Computed values

| Formula | Space group | System | Method | Remark | Result |
|---|---|---|---|---|---|
| bare TiN(100) surface | - | reaction [C4H9S]* + Mo(MeCp)(CO)2(NO) → [C4H9S]Mo(MeCp)(CO)(NO)* + CO (Mo(MeCp)(CO)2(NO) = dicarbonyl(methylcyclopentadienyl)(nitrosyl)molybdenum) at a full inhibitor layer of butanethiol (bound by BuSH → C4H9S* + ½ H2; 5.6 per nm²), less one molecule per cell,, 1.78 nm² cell | rev-vdW-DF2//r2SCAN+rVV10 | not checked against measurements; an unconfirmed saddle; other bonds change too; the reference layer relaxed to a lower form | transition-state energy (relative to the separated reactants) 2.06 eV; activation barrier (from the adsorbed state) 2.54 eV |
| amorphous In-Ga oxide (In:Ga = 1:1) | - | O atom (bonded to 2 In and 1 Ga; 2.72 Å from the defect) at an O vacancy (charge 0; the missing O was bonded to 2 In and 1 Ga; nearest metals Ga at 1.5 Å, In at 1.7 Å, In at 2.7 Å, Ga at 3.1 Å and Ga at 3.2 Å) | HSE06 on r2SCAN geometries | such values missed their lab check; a learned potential made the glass; the sign means little, as η is near 1 | quadrupole coupling C_Q of ¹⁷O -5.12 MHz |
| LaPdTl | P-62m | r2SCAN structure | DFT-PBEsol | - | mean Fermi velocity 3.67 ×10⁵ m/s |
| the aqueous cleavage of the Si-Cl bond of SiCl2(OH)-Cl by HF | - | 3 further explicit waters, etchant at 1 mol/L, associative path | PBE0-D3(BJ)/SMD//B3LYP-D4 | this method missed its lab check | Gibbs energy of the reactant complex relative to the separated reactants (25 °C) 10.6 kJ/mol; Gibbs energy of the first transition state relative to the separated reactants (Si-F forms and 2 H transfers, 25 °C) 48.7 kJ/mol; Gibbs energy of the intermediate relative to the separated reactants (adduct, 25 °C) 1.6 kJ/mol; Gibbs energy of the second transition state relative to the separated reactants (Si-Cl breaks, 25 °C) 5.8 kJ/mol; Gibbs energy of the product complex relative to the separated reactants (25 °C) -29.4 kJ/mol |
| self-trapped holes (a peroxide at charge +2) in amorphous In-Ga-Zn oxide (In:Ga:Zn = 1:3:6) | - | on atoms within a few Å of an O site at the top of the valence band, originally bonded to Ga at 1.87 Å, Zn at 1.94 Å, Zn at 1.95 Å, Zn at 2.24 Å | DFT-r2SCAN | a learned potential made the glass; not checked against measurements, and a related check on crystals missed; a single hole may be bound too weakly; one site in one model; the holes would rather be in the valence band | effective correlation energy U -0.10 eV |
| wurtzite-type AlN with boron substituted on 8.33% of the cation sites | - | (0001) film at -1% biaxial strain, one quasi-random Al44B4N48 cell, uniform polarization reversal through the layered hexagonal structure | DFT-r2SCAN | not checked against measurements | switching barrier 459.7 meV per formula unit; energy of the reversed state relative to the start, with the dopants left in place 0.0 meV per formula unit |
| gas-phase reaction AlH3 + HF → AlH2F + H2 | - | - | transition-state theory on PBE0-D3(BJ) | not checked against measurements; the reactants first form a complex; the barrier from the reactants' complex may be much higher; at the collision or kT/h limit | log10 of the rate per molecule in s⁻¹ under 100 Pa of the co-reactant (200 °C) 7.0; log10 of the rate per molecule in s⁻¹ under 100 Pa of the co-reactant (300 °C) 7.0 |
| RhO(CH2CHCHCH2)(ads) → RhO(ads) + CH2CHCHCH2(ads) on Rh(211) | - | - | RPBE//rev-vdW-DF2 | this method puts whole depositions too far uphill | reaction energy (each species adsorbed separately) -0.62 eV |
| gas-phase dissociative electron attachment e⁻ + GaMe2(OSiH3) → GaMe(OSiH3) + CH3⁻ | - | - | r2SCAN-D4//ωB97X-D3(BJ) | not checked against measurements | thermochemical threshold energy at 0 K 3.06 eV |
| amorphous 10:1:1 indium-gallium-zinc oxide | - | O atom (bonded to 2 In and 2 Zn at 1.98 to 2.14 Å), defect-free, quenched sample 4 | r2SCAN with semicore states | such values missed their lab check; a learned potential made the glass | quadrupole coupling C_Q of ¹⁷O -1.76 MHz |
| boron-doped Ga0.75Sc0.25N, rocksalt phase, doping level 4.17% of cation sites | - | stress-free, one quasi-random Ga34Sc12B2N48 cell | DFT-PBEsol | the same calculation in HSE06 missed its lab check | calculated band gap (counting any defect levels) 1.7 eV |
| wurtzite-type Al0.75Sc0.25N with yttrium substituted on 12.5% of the cation sites | - | stress-free, one quasi-random Al30Sc12Y6N48 cell | DFT-PBEsol | the same calculation in r2SCAN+rVV10 missed its lab check | optical permittivity perpendicular to c 5.59; optical permittivity along c 5.88 |
| a single Cu adatom on Ir(111) under 1.5% of biaxial compression | - | - | transition-state theory on RPBE with r2SCAN+rVV10's prefactor | not checked against measurements | rate per path of hopping in the easiest direction (25 °C) 1.4e+10 s⁻¹; rate per path of hopping in the easiest direction (100 °C) 3.9e+10 s⁻¹ |
| clean Al(111) | - | etch step Cl2(g) → 2 Cl (each on 1 Al) (Cl2 breaking its Cl-Cl bond), 1.10 nm² cell | r2SCAN+rVV10 | not checked against measurements; no saddle was found | activation barrier (from the start of the path) 0.00 eV |
| Ta(NH2)(HF)F* dissociation into Ta(NH2)F* + HF* on the nitrogen-terminated (10-11) surface of ε-TaN | - | - | rev-vdW-DF2 | freeing the products takes more than this barrier; a reactant or product has no intact minimum | Ta-F distance in the transition state (breaking bond) 2.96 Å; magnitude of the transition state's imaginary frequency (rigid slab) 45 cm-1; net Bader charge on the adsorbate in the transition state 0.48 e; zero-point correction to the forward barrier 0.03 eV |
| hydrogenated amorphous silicon carbonitride (SiCN:H) with 39% H (modelled as Si36N22C28H54) | - | reaction Si-CH3 + HF → Si-F + CH4 of one molecule with one Si-CH3 bond, at one 1.87 Å bond picked as typical, with the attacked Si bonded to 2 N and 2 C, and the leaving C to 3 H and 1 Si at angles of 107°, 111° and 115° to the bond | r2SCAN+rVV10 | barely checked against measurements; the glass is a bond-switching model; probably about 0.2 eV too low, to judge by coupled cluster on molecules | transition-state energy (relative to the free gas and the empty glass) 1.50 eV; activation barrier (from the molecule's lowest state beside the bond) 1.22 eV |
| BCl3 adsorbed on single-layer WSe2 without a substrate | - | coverage 0.66 per nm², intact | RPBE-D3//r2SCAN+rVV10 | not checked against measurements | adsorption energy (negative if bound) -0.41 eV |
| gaseous La(OtBu)3 | - | - | PBE0-D3(BJ) | - | La-O distance (centre to ligand) 2.140 Å; intrinsic atomic orbital charge on the central La 1.21 e; Bader charge on the central La 2.14 e |
| monoclinic (P21/c) ZrO2 with Pb on 6.25% of the cation sites and compensating vacancies on 3.12% of the O sites | - | stress-free, one quasi-random Zr30Pb2O62 cell | DFT (LDA) | not checked against measurements | mean optical permittivity 5.46 |
| low-density amorphous structure of InGaZnO4 at 4.75 grams per cubic centimetre | - | O atom (bonded to 1 In, 1 Ga and 1 Zn; 2.83 Å from the defect) at interstitial H (charge -1; as H on metal; nearest metals In at 1.7 Å, In at 3.0 Å, Ga at 3.2 Å, In at 3.3 Å and Zn at 3.6 Å) | HSE06 on r2SCAN geometries | such values missed their lab check; a learned potential made the glass; usually not the lowest form at this charge | quadrupole coupling C_Q of ¹⁷O 6.11 MHz |
| gas-phase reaction Ti(SH)4 → Ti(SH)3 + SH | - | - | a collision-limit estimate on PBE0-D3(BJ) | not checked against measurements | log10 of an upper bound on the high-pressure rate constant in s⁻¹ (200 °C) -13.5; log10 of an upper bound on the high-pressure rate constant in s⁻¹ (300 °C) -7.9; log10 of an upper bound on the high-pressure rate constant in s⁻¹ (400 °C) -3.9 |
| Sc-doped wurtzite AlN with Sc on 41.7% of cation sites, filling adjacent (0001) planes one after another | - | stress-free, Al28Sc20N48 cell, single domain | r2SCAN+rVV10 | - | clamped-ion piezoelectric constant e33 -0.58 C/m²; internal-strain part of the piezoelectric constant e33 2.31 C/m²; clamped-ion elastic constant C33 350 GPa |
| monoclinic hafnium(IV) oxide | - | interstitial Ir atom (Ir_{i}), net spin 1 μB at charge +2 and 0 μB at charge +1 | DFT-r2SCAN | such energies were too low in their lab check | vertical emission energy if radiative (electron capture at charge +2) 2.02 eV; vertical photoionization energy (electron release from charge +1) 3.83 eV |
| gas-phase silylation Cu(Me-amd) + Si2H6 → Cu(SiH3) + SiH3N(C(CH3)(NCH3))(CH3) | - | Me-amd: N,N'-dimethylacetamidinate | ωB97X-D3(BJ) | - | Cu-Si distance (new bond in the first product) 2.25 Å; Cu-Si Mayer bond order (new bond in the first product) 1.07; Hirshfeld charge on the Cu in the first product 0.23 e; Si-N distance (new bond in the second product) 1.76 Å; Si-N Mayer bond order (new bond in the second product) 1.14; Hirshfeld charge on the Si in the second product 0.32 e |
| Zr2Al2O7 in the amorphous state | - | reaction Al-O + NH3 → Al-NH2 + H-O of one molecule with one Al-O bond, at one 1.79 Å bond picked for a low product, with the attacked Al bonded to 4 O, and the leaving O to 2 Al and 1 Zr at angles of 112° and 135° to the bond | transition-state theory on r2SCAN+rVV10 | not checked against measurements; a learned potential made the glass; other bonds change too; includes the molecule's move from another atom, where it may react more easily; rough, as the saddle's unstable mode wasn't resolved; the attacked bond doesn't fully break; no tunnelling or back reaction | log10 of the prefactor in s⁻¹ (including the zero-point term, 25 °C) 15.2; log10 of the prefactor in s⁻¹ (including the zero-point term, 400 °C) 14.2; log10 of the prefactor in s⁻¹ (including the zero-point term, 900 °C) 14.0 |
| reaction MoH2Cp2* + H* → MoH2(Cp)* + CpH* on Mo/N-terminated β-Mo2N(001) | - | - | harmonic transition-state theory on rev-vdW-DF2 | this method missed its lab check on barriers; the saddle is only one stage's, and another may be higher; DFT didn't follow the whole path | log10 of the forward rate constant in s⁻¹ (200 °C, per site at unit coverages) -3.2; log10 of the forward rate constant in s⁻¹ (300 °C, per site at unit coverages) -0.3; log10 of the forward rate constant in s⁻¹ (400 °C, per site at unit coverages) 1.7; log10 of the backward rate constant in s⁻¹ (300 °C, per site at unit coverages) -2.8 |
| wurtzite gallium mononitride | P63mc | B–N defect pair (B_{Ga}–N_{i}), charge +2, spin 1/2, about Cs symmetry, nucleus: Ga with 4 N at 1.91 to 2.00 Å, 2.78 Å from the atom with the most spin, mean of 4 alike | DFT-HSE06 | - | quadrupole coupling eQVzz/h of ⁶⁹Ga 31.6 MHz; field-gradient asymmetry η 0.24; net spin on the atom (in its Voronoi cell) 0.022 electrons; net s spin on the atom (in its PAW sphere) 0.005 electrons; net p spin on the atom (in its PAW sphere) 0.017 electrons; net d spin on the atom (in its PAW sphere) 0.004 electrons |
| a 6-atom Ti cluster on Ru(0001) | - | lowest form found, unreacted with the surface | r2SCAN+rVV10 | this method missed its lab check; a larger cell may hold a lower, longer shape; the program warned about an electronic state | binding energy per atom against isolated adatoms (positive if bound) -0.21 eV; energy to detach one atom as an isolated adatom -0.43 eV; energy per atom relative to the bulk metal -0.80 eV; binding energy per atom against free atoms (positive if bound) 5.67 eV; energy to split into adsorbed clusters of 4 and 2 atoms -0.62 eV; energy to split into adsorbed clusters of 3 and 3 atoms -0.94 eV |
| Si substituting for Ni at the coincidence interface of Pnma NiSi(010) with two sheets of graphene | - | one antisite atom per 1.13 nm², matched at 4:21 surface cells, rotated by 12.6°, graphene strained by 2.4% and 1% | r2SCAN+rVV10 | not checked against measurements; an idealized interface, with no sites tried inside the graphene | free-surface segregation energy from a substitutional site in bulk NiSi (negative if bound) (antisite atom on the NiSi fracture surface) -2.63 eV |
| gas-phase ion-pair formation e⁻ + GaMe2I → GaMe2⁺ + I⁻ + e⁻ | - | - | CCSD(T)//ωB97X-D3(BJ) | not checked against measurements | thermochemical threshold energy at 0 K 6.43 eV |
| bare GaAs(110) | - | surface Ga atom (bonded to 3 As, and to S of the adsorbate; 0.4 Å below the adsorbate-free surface's top heavy atom) beside intact adsorbed EtSH, coverage 0.74 per nm² | HSE06 ΔSCF on r2SCAN+rVV10 geometries | its lab check passed, but had no case like this | core-level Ga 2p3/2 binding-energy shift (relative to the substrate's own line) 0.10 eV |
| fragmentation of an isolated Mn(OH)2 molecule into Mn(OH)⁻ and OH upon electron attachment | - | - | B2GP-PLYP-D3(BJ)//ωB97X-D3(BJ) | not checked against measurements | thermochemical threshold energy at 0 K 3.41 eV |